First-principles data

[r²SCAN shifted to the HSE06 gap] RhCuTl2F6 (#225): direct absorption at 589 nm = 46 per μm, efficiency of an ideal solar cell 0.5 μm thick by direct absorption = 21.9 %
[r²SCAN+rVV10 shifted to the HSE06 gap] Sr6Si2NF (#225): direct absorption at 589 nm = 28 per μm, efficiency of an ideal solar cell 0.5 μm thick by direct absorption = 8.9 %
[r²SCAN+rVV10 shifted to the HSE06 gap] BiKRbCs (#216): direct absorption at 589 nm = 20 per μm, efficiency of an ideal solar cell 0.5 μm thick by direct absorption = 30.1 %
[r²SCAN shifted to the HSE06 gap] V4SiTe4S4 (F-43m): direct absorption at 589 nm = 13 per μm, efficiency of an ideal solar cell 0.5 μm thick by direct absorption = 27.9 %